Calculated properties

formula	symmetry	system	functional	remark	surface energy σ [J/m2]
Y3Te2Se(110)	I4/mmm	8.9-Å-thick slab	hybrid DFT (HSE06)	doubtful: it includes the strain energy of another functional's geometry	0.42
InGa2P2Sb(010)	Imm2	8.2-Å-thick slab	HSEsol	doubtful: it includes the strain energy of another functional's geometry	0.69
Pd3S(100)	Cmcm	7.3-Å-thick slab	PET-OMAD-S (machine-learned potential)	-	1.46
TaNb2O6(001)	P42/mnm	13.1-Å-thick slab	DFT (PBEsol)	-	1.34
Sr2Pt3Zn6(10-10)	P-62m	20.0-Å-thick slab	DFT (PBEsol)	-	0.98
HgSb2	I41/amd	(110) surface, 10.3 Å film	r2SCAN+SOC	doubtful: it includes the strain energy of another functional's geometry	0.42
Cs3IrH6(110)	Fm-3m	12.7-Å-thick slab	DFT (r2SCAN)	-	0.32
CdHg4Te5	I-4m2	(100) surface, 6.9 Å film	DFT (r2SCAN)	-	0.20